{"compound": "Hf3Zr3RuS", "space_group": "P1", "method": "HSE06", "remark": "doubtful: it includes the strain energy of another functional's geometry", "Zr6RuS–Hf6RuS mixing energy (P-1 endmembers as reference) [meV per atom]": 4.110}